Calculated properties

crystal, symmetry, system, theory, result
Li3Te4TaO12, P1, -, DFT-r2SCAN, hole mass (harmonic mean over directions) 2.551 m_e
ZnPb3O4, P4mm, -0.5% uniaxial strain along [100], revPBE+D3(BJ), "hole mass (harmonic mean over directions) 2.429 m_e; energy relative to the unstrained cell -0.026 meV/atom; uniaxial stress, positive in tension 0.057 GPa"